Within r2SCAN + transition-state theory, H_i in a-Ga-Zn-O (Ga:Zn = 1:5) (remark: a learned potential made the glass; the activation energy is too high, to judge by measurements) is found to have a standard deviation over samples of the activation energy of the defect's diffusivity (charge +1, 100 to 400 °C) of 0.22 eV.

interstitial H in amorphous In-Ga-Zn oxide (In:Ga:Zn = 1:4:1) was studied in r2SCAN + transition-state theory (remark: a learned potential made the glass; the activation energy is too high, to judge by measurements), where its standard deviation over samples of the activation energy of the defect's diffusivity (charge +1, 100 to 400 °C) equals 0.12 eV.